First-principles data

When a (001)-oriented surface of anti-Ruddlesden–Popper Ba4As2O in I4/mmm (Ba termination above As) is calculated with r2SCAN+rVV10, the filled surface-state position with respect to the VB maximum is 0.43 eV and the isotropic surface stress f (tensile positive) is 1.3 N/m.
When the (102) surface of BaCdSbF in P4/nmm (ending in CdF over Sb) is calculated with r2SCAN+rVV10, the filled surface-state position with respect to the VB maximum is 0.21 eV and the isotropic surface stress f (tensile positive) is 0.5 N/m.
When a (001)-oriented surface of triclinic Cs2Ni(NO3)4 in P-1 (CsO termination above O) is calculated with r2SCAN+U, the filled surface-state position with respect to the VB maximum is 0.16 eV and the isotropic surface stress f (tensile positive) is 0.1 N/m.
When a (111)-oriented surface of cubic CaTiF6 in Fm-3m (a half layer of Ca termination above 3 F) is calculated with DFT (r2SCAN), the filled surface-state position with respect to the VB maximum is 0.23 eV and the isotropic surface stress f (tensile positive) is 0.4 N/m.
We ran r2SCAN+U on a (001)-oriented surface of CaIrO3-type Fe2O3 (a half layer of FeO termination above O) and found that its filled surface-state position with respect to the VB maximum is 0.46 eV and its isotropic surface stress f (tensile positive) is -2.9 N/m.
When the (101) surface of WO3 in Pbcn (ending in 0.5 W (out of WO) over W0.5O (out of WO), 2 O, 2 O, WO, WO and 2 O) is calculated with DFT (r2SCAN), the filled surface-state position with respect to the VB maximum is 0.15 eV and the isotropic surface stress f (tensile positive) is 2.3 N/m.
We ran DFT (r2SCAN) on a (001)-oriented surface of orthorhombic SrGeOSe2 in P212121 (Se termination above Sr) and found that its filled surface-state position with respect to the VB maximum is 0.13 eV and its isotropic surface stress f (tensile positive) is 0.3 N/m.
When the (010) surface of CoCrF5 in Immm (ending in F over CoCrF3) is calculated with r2SCAN+U, the filled surface-state position with respect to the VB maximum is 0.73 eV, the energy separation of unfilled surface states below the conduction-band bottom is 0.91 eV and the isotropic surface stress f (tensile positive) is 1.8 N/m.
We ran r2SCAN+rVV10 on a (101)-oriented surface of tetragonal MgZnSe2 in I-42d (a half layer of Se termination above Zn) and found that its filled surface-state position with respect to the VB maximum is 1.35 eV and its isotropic surface stress f (tensile positive) is 0.1 N/m.
We ran DFT (r2SCAN) on a (10-14)-oriented surface of rhombohedral ZnSnF6 in R-3 (a half layer of F termination above a half layer of F and ZnSnF2) and found that its filled surface-state position with respect to the VB maximum is 0.80 eV and its isotropic surface stress f (tensile positive) is 0.5 N/m.
When a (001)-oriented surface of orthorhombic Na2UO2(BO3) in Cmcm (a half layer of Na termination above O) is calculated with r2SCAN+U, the filled surface-state position with respect to the VB maximum is 0.14 eV and the isotropic surface stress f (tensile positive) is 0.7 N/m.
When a (001)-oriented surface of yavapaiite-type BaZr(PO4)2 (a half layer of Ba termination above O) is calculated with DFT (r2SCAN), the filled surface-state position with respect to the VB maximum is 0.12 eV and the isotropic surface stress f (tensile positive) is -0.9 N/m.
We ran r2SCAN+rVV10 on a (110)-oriented surface of tetragonal ZnAl2Te4 in I-4 (a half layer of AlTe2 termination above Te) and found that its filled surface-state position with respect to the VB maximum is 0.55 eV, its energy separation of unfilled surface states below the conduction-band bottom is 0.20 eV and its isotropic surface stress f (tensile positive) is 0.3 N/m.
When a (110)-oriented surface of pseudowollastonite-type SrGeO3 (a half layer of SrO2 termination above O) is calculated with DFT (r2SCAN), the filled surface-state position with respect to the VB maximum is 0.81 eV and the isotropic surface stress f (tensile positive) is 0.1 N/m.
We ran DFT (r2SCAN) on the (110) surface of CaMg2F6 in C2/m (ending in F over F and Mg) and found that its filled surface-state position with respect to the VB maximum is 0.56 eV and its isotropic surface stress f (tensile positive) is 0.9 N/m.
When a (101)-oriented surface of monoclinic Cs3(HSeO4)(SeO4) in P21/m (2 O (out of SeO2) termination above Cs, Se (out of SeO2) and O) is calculated with DFT (r2SCAN), the filled surface-state position with respect to the VB maximum is 0.33 eV and the isotropic surface stress f (tensile positive) is 0.2 N/m.
When a (20-1)-oriented surface of monoclinic Dy4B4O11F2 in C2/c (BOF termination above O) is calculated with DFT (r2SCAN) (remark: 4f levels left out), the filled surface-state position with respect to the VB maximum is 0.62 eV, the energy separation of unfilled surface states below the conduction-band bottom is 0.66 eV and the isotropic surface stress f (tensile positive) is -0.5 N/m.
When a (10-12)-oriented surface of trigonal BaZnMo2O8 in P-3m1 (a half layer of O termination above a half layer of O and MoO2) is calculated with DFT (r2SCAN), the filled surface-state position with respect to the VB maximum is 0.40 eV, the energy separation of unfilled surface states below the conduction-band bottom is 0.21 eV and the isotropic surface stress f (tensile positive) is 1.0 N/m.
When a (11-1)-oriented surface of wolframite-type InTaO4 (O termination above O and O) is calculated with DFT (r2SCAN), the filled surface-state position with respect to the VB maximum is 0.39 eV, the energy separation of unfilled surface states below the conduction-band bottom is 0.23 eV and the isotropic surface stress f (tensile positive) is 2.1 N/m.
When a (1-10)-oriented surface of triclinic Rb4B9S9 in P-1 (S termination above Rb) is calculated with DFT (r2SCAN), the filled surface-state position with respect to the VB maximum is 0.24 eV and the isotropic surface stress f (tensile positive) is 0.2 N/m.
When the (001) surface of ZnMn2O4 in I41/amd (ending in half a plane of Zn over Mn2O4) is calculated with r2SCAN+U, the filled surface-state position with respect to the VB maximum is 0.34 eV and the isotropic surface stress f (tensile positive) is -0.5 N/m.
When a (110)-oriented surface of tetragonal SiO2 in I-42d (O termination above Si) is calculated with DFT (r2SCAN), the filled surface-state position with respect to the VB maximum is 1.80 eV, the energy separation of unfilled surface states below the conduction-band bottom is 0.24 eV and the isotropic surface stress f (tensile positive) is -0.2 N/m.
When a (100)-oriented surface of topaz-type Al2GeO4F2 (a half layer of O2F4 termination above 2 Al) is calculated with DFT (r2SCAN), the filled surface-state position with respect to the VB maximum is 1.48 eV and the isotropic surface stress f (tensile positive) is 0.0 N/m.
We ran r2SCAN+U on the (10-1) surface of NaCaMn2(HPO4)2(PO4) in C2/c (ending in O (out of MnPO2) over O, MnPO (out of MnPO2) and O) and found that its filled surface-state position with respect to the VB maximum is 0.13 eV, its energy separation of unfilled surface states below the conduction-band bottom is 0.33 eV and its isotropic surface stress f (tensile positive) is 1.0 N/m.
We ran r2SCAN+rVV10 on a (100)-oriented surface of defect chalcopyrite ZnGa2Te4 (2 Te termination above ZnGa2) and found that its filled surface-state position with respect to the VB maximum is 0.31 eV and its isotropic surface stress f (tensile positive) is 0.1 N/m.
We ran DFT (r2SCAN) on a (110)-oriented surface of orthorhombic Y2HfO5 in Cmcm (2 O termination above O) and found that its filled surface-state position with respect to the VB maximum is 0.31 eV and its isotropic surface stress f (tensile positive) is 1.1 N/m.
When the (010) surface of SnP2N4 in Cmm2 (ending in half a plane of SnN2 over 2 P) is calculated with DFT (r2SCAN), the filled surface-state position with respect to the VB maximum is 0.57 eV, the energy separation of unfilled surface states below the conduction-band bottom is 2.06 eV and the isotropic surface stress f (tensile positive) is 0.4 N/m.
We ran DFT (r2SCAN) on the (110) surface of MgSiP2 in Pna21 (ending in MgP over Mg) and found that its filled surface-state position with respect to the VB maximum is 0.81 eV, its energy separation of unfilled surface states below the conduction-band bottom is 0.52 eV and its isotropic surface stress f (tensile positive) is 0.4 N/m.
When a (101)-oriented surface of orthorhombic MgB12C2 in Imma (MgC2 termination above 4 B) is calculated with DFT (r2SCAN), the filled surface-state position with respect to the VB maximum is 0.31 eV, the energy separation of unfilled surface states below the conduction-band bottom is 1.08 eV and the isotropic surface stress f (tensile positive) is -3.2 N/m.
When a (100)-oriented surface of aluminate sodalite Cd4Al6O12Te (a half layer of Al termination above 2 Cd) is calculated with DFT (r2SCAN), the filled surface-state position with respect to the VB maximum is 1.75 eV and the isotropic surface stress f (tensile positive) is -2.2 N/m.
We ran DFT (r2SCAN) on a (101)-oriented surface of tetragonal PtS in P42/mmc (S termination above 2 Pt) and found that its filled surface-state position with respect to the VB maximum is 0.13 eV and its isotropic surface stress f (tensile positive) is 0.2 N/m.
When the (01-12) surface of BaCa6O(PO4)4 in R-3m (ending in half a plane of BaO over 2 O) is calculated with DFT (r2SCAN), the filled surface-state position with respect to the VB maximum is 0.83 eV, the energy separation of unfilled surface states below the conduction-band bottom is 1.08 eV and the isotropic surface stress f (tensile positive) is -0.3 N/m.